DFT results

Task: estimate the r²SCAN+rVV10 result for orthorhombic AlCsPbSe₃ [Cmcm].
Answer: Al-site Vzz -3.09 ×10²¹ V/m², Al-site field-gradient asymmetry parameter 0.27, magnitude of e²qQ/h at the Al site 10.9 MHz and highest Al NQR frequency 3.24 MHz

Task: estimate the r2SCAN result for tetragonal B₂CNdRh₂ [I4/mmm].
Answer: ε″ (interband, 0.5 eV) 26, ε″ (interband, 0.75 eV) 26, ε″ (interband, 1 eV) 22, ε″ (interband, 1.25 eV) 21, ε″ (interband, 1.5 eV) 18 and ε″ (interband, 2 eV) 17

Task: estimate the r2SCAN result for rhombohedral La₂Pt₉Y [R3̄m].
Answer: atomic volume 19.0 Å³/atom

Q: What does r2SCAN give for the 121Sb Mössbauer spectrum of Y2CSb [P63/mmc]?
A: The δIS (Sb, rel. to InSb) is -0.36 mm/s, the Sb Mössbauer quadrupole coupling constant e²qQ is 14.25 mm/s, the Sb-site Vzz is -32.5 ×10²¹ V/m² and the Sb-site field-gradient asymmetry parameter is 0.00.

Q: What does r²SCAN shifted to the HSE06 gap give for trigonal Be₂Cs₃F₈Na [P3̄m1]?
A: The long-wavelength index of refraction is 1.46, the high-frequency dielectric constant is 2.13, the index of refraction n for 589 nm light is 1.47, the double refraction at long wavelengths is 0.003, the birefringence at 589 nm is 0.003 and the Abbe value is 97.

Q: What does r2SCAN give for rhombohedral CGaNb₂ [R3̄m]?
A: The B0 is 176 GPa.

Q: What does r2SCAN give for tetragonal Au₈V [I4/mmm]?
A: The atomic volume is 17.4 Å³/atom.

Q: What does r2SCAN give for monoclinic O₉Sr₃Ti₂Zr [C2/m]?
A: The electron effective mass along [100] is 0.52 m_e and the me* along b is 0.54 m_e.